Calculated properties

surface step HCOOH* + Cl* → HCOO* + HCl* on an Ir(111) slab carrying 7.8 preadsorbed Cl atoms per nm², in-plane cell area 1.03 nm² by r²SCAN+rVV10//rev-vdW-DF2 (remark: the same calculation in rev-vdW-DF2 missed its lab check on clean surfaces' barriers; the search may have missed a lower arrangement of the layer; it binds differently on the clean surface) → change in transition-state energy from the clean surface, with both energies relative to the gas 1.84 eV
polar o-HfO$_{2}$ with 6.25% of the cations replaced by Nd and 1.56% of the O sites left vacant as compensation, film constrained in plane to the (001) net of the polar phase, biaxially strained by -2%, own lowest-energy orientation, alloy modeled by one Hf$_{30}$Nd$_{2}$O$_{63}$ SQS by r²SCAN+rVV10 (remark: not checked against measurements) → minimum pseudocubic lattice parameter 4.940 Å, pseudocubic lattice parameter b$_{pc}$, with a$_{pc}$ ≤ b$_{pc}$ ≤ c$_{pc}$ 5.153 Å, longest pseudocubic lattice constant 5.278 Å
amorphous In-Ga-Zn-O (In:Ga:Zn = 2:2:1), O atom (neighbours Zn at 1.94 Å (which has 4 O), In at 2.17 Å (5 O), In at 2.23 Å (6 O), In at 2.29 Å (6 O)), undefected host, quenched structure no. 1, broadening width 1 eV, energies corrected to reproduce the experimental peak in ZnO by LAK with a full core hole on r²SCAN geometries (remark: such values missed their lab check; a learned potential made the glass) → O K-edge XANES onset energy at σ = 0.25 Mb 531.33 eV, center of gravity of the O K-edge absorption from 528 to 548 eV 538.31 eV, O K-edge NEXAFS peak position (1st of 3) 532.8 eV, energy position of oxygen K-edge XANES peak 2 of 3 538.2 eV, position of the 3rd of 3 oxygen K-edge X-ray absorption peaks 540.2 eV
OH-terminated anatase TiO$_{2}$(001) with 4.7 terminal OH groups per nm², reaction O-H* + TiCp(NMe2)3 → O-Ti(NMe2)3* + CpH (first ligand exchange), A = 1.28 nm² per surface cell by RPBE//r²SCAN+rVV10 (remark: r2SCAN+rVV10 missed its lab check on barriers; a barrierless path may exist; a lower path may exist) → E$_{TS}$ relative to separated reactants 1.83 eV